Calculated properties

crystal & space group & case & theory & remark & result \\
\hline
La₂CrMoO₈ (lanthanum chromium molybdenum oxide) & C2 & +2% uniaxial strain along [001] & r²SCAN & without LO-TO splitting & highest Γ-point phonon frequency 887 cm^-1 \\
Ga₅Al₃N₈ (gallium aluminum nitride) & R3m & - & DD-RSH-CAM & - & calculated band gap Eg 4.11 eV \\
YZrAs₂ (yttrium zirconium arsenide) & R3̄m & - & optB88-vdW & - & density of states within about 0.2 eV of the Fermi energy 0.447 states/eV per atom; Fermi-surface average of vF 5.546 10⁵ m/s \\
strontium arsenide (Sr₃As₂) & P3̄m1 & - & r²SCAN & doubtful: it relaxed to a cell whose proportions differ from the given one's by over 8%; without LO-TO splitting & highest Γ-point phonon frequency 166 cm^-1 \\
VPtGa intermetallic & F4̄3m & - & SCAN & - & electron band mass 0.30 m_0 \\
BaTiP₂S₈ & P3̄ & - & GGA-PBEsol & doubtful & mean high-frequency relative permittivity 11.52; mean long-wavelength refractive index 3.394 \\
YSc₃S₈ (yttrium scandium sulfide) & P1 & - & PBE0 & - & calculated band gap Eg 3.10 eV \\
Mg₂Ge₄Te₃Se₃ & Cm & - & GGA-PBEsol & - & heat of formation -0.41 eV per atom \\
AlB2-type calcium disilicide & - & at 10 GPa & HISS & - & frequency of the lowest Γ-point optical mode (negative values denote imaginary frequencies) -48.46 cm^-1 \\
Ta₂Ti₃Ir intermetallic & R3̄m & - & r²SCAN & - & density ρ 11.61 g/cm^3; mean nearest-neighbour distance 2.711 Å; lattice constant a 5.292 Å; unit-cell parameter c 12.34 Å; average Ta-site bond length (16 nearest neighbors) 3.088 Å \\
Hg₆S₅Se & C222 & - & r²SCAN & - & frequency of the lowest Γ-point optical mode (negative values denote imaginary frequencies) 16.61 cm^-1 \\
KLuO₂ (potassium lutetium oxide) & R3̄m & - & SCAN & - & calculated band gap Eg 4.19 eV \\
NaLiZnO2 & P3m1 & - & r²SCAN & - & heat of formation -1.76 eV per atom \\
Zn₄SeS₂Te & Cm & - & r²SCAN & - & density ρ 4.905 g/cm^3; mean nearest-neighbour distance 2.391 Å; lattice constant a 14.80 Å; length of lattice vector b 3.990 Å; unit-cell parameter c 6.893 Å; angle β between the conventional lattice vectors a and c 117.7 degrees \\
CeScSi (cerium scandium silicide) & I4/mmm & -2% biaxial strain in the (001) plane & GGA-PBEsol & - & out-of-plane strain ε⊥ for the (001) orientation 1.156 % \\
SrCaSn₃O₈ (strontium calcium tin oxide) & Cm & - & B3LYP & - & calculated band gap Eg 4.30 eV \\